Calculated properties

At the MS-PBEl level, Au2AgPd7Sn2 (Cm) (remark: doubtful: it includes the strain energy of another functional's geometry) shows a formation energy referenced to the Amm2 phases of AuAg₄Sn and AuPd₄Sn of -13.64 meV atom⁻¹.
According to PBEsol, monoclinic Au₂Ag₇PdSn₂ (Cm, No. 8) (remark: doubtful) has a formation energy referenced to the Amm2 phases of AuAg₄Sn and AuPd₄Sn of -20.24 meV atom⁻¹.